Cu3Au-type PdCu3, Li(Cu), x_Li = 8.33% | PBEsol | near-Fermi-level density of states (DOS, window half-width ≈ 0.4 eV): 0.338 states/eV per atom
ZrTiCoNiGe2 in Pm | r2SCAN+rVV10 | ΔEf: -0.69 eV/atom
ScInN2 (scandium indium nitride) in Pmc2_1, (010) facet, 6.1 Å thick layer | LDA | theoretical band-gap energy: 1.27 eV
HfTeHI in R3m, 2D form, 2-layer stack | TASK (remark: doubtful) | ionization potential (IP): 3.04 eV
Y6TaNbO14 (yttrium tantalum niobium oxide) in C2/m, neutral V(O) (site 4 of 5), relative to the pure elements, supercell of 44 atoms | r2SCAN+D3(BJ) | formation enthalpy: 7.23 eV
Ta-Pt-Ni-Cu compound TaPtNiCu in I-4m2 | EAM (force field) (remark: without LO-TO splitting) | highest Γ-point phonon frequency: 231 cm-1
Nb-Mo compound NbMo3 in P4/mmm, Ti(Nb), 1 out of 8 | PET-OMAD-S (machine-learned potential) | substitutional energy: -0.23 eV
V2TiMoS8 (vanadium titanium molybdenum sulfide) in Pmm2, P(S) (next to 2 Mo and 1 V), x_P = 6.25% | r2SCAN | near-Fermi-level density of states (DOS, window half-width ≈ 0.4 eV): 0.399 states/eV per atom | spin polarization near EF: 17.97 % | total spin moment per cell: 3.977 Bohr magnetons | largest on-site spin moment: 0.944 Bohr magnetons
Mn-Fe-Ni compound Mn5FeNi4 in P4/m | HSE06 | near-Fermi-level density of states (DOS, window half-width ≈ 0.4 eV): 0.227 states/eV per atom | spin polarization near EF: 4.46 % | largest on-site spin moment: 3.953 Bohr magnetons
Ta-Ni compound TaNi3, film with its surfaces parallel to the (0001) planes, ~13 Å thick, outermost Ni replaced by Cu | HSE06 | theoretical band-gap energy: 0.00 eV
U2MoWB8 in Amm2 | PBEsol (remark: doubtful) | net spin moment: 0.08 μB per atom
AsP5 in Cm, sheet, 3 layers | HSE06+D3 | theoretical direct gap Eg,dir: 1.058 eV
Ba5Sr4Ca4 in P-1, La substituting for Sr, 1 in 8 | vdW-DF2 | near-Fermi-level density of states (DOS, window half-width ≈ 0.4 eV): 1.305 states/eV per atom
Y3Bi2S (yttrium bismuth sulfide) in P-3m1, (11-20) facet, 8.4 Å thick layer | r2SCAN | surface energy γ: 0.90 J m⁻²
K2N2F in C2/m | BLYP | near-Fermi-level density of states (DOS, window half-width ≈ 0.2 eV): 0.534 states/eV per atom
MgCd3Zn2O6 (magnesium cadmium zinc oxide) in Pm, Sb(Mg), 1 out of 4 | r2SCAN | substitutional energy: 3.73 eV